DFT results

1. gaseous RhCp(NCMe)⁻, doublet, anion of: (acetonitrile)(cyclopentadienyl)rhodium: ωB97X-D3(BJ) Rh Hirshfeld charge 0.16 e, Hirshfeld spin population on the Rh atom 0.80, cyclopentadienyl ligand spin population from Hirshfeld analysis 0.15, Hirshfeld spin (nα − nβ) on the MeCN ligand 0.05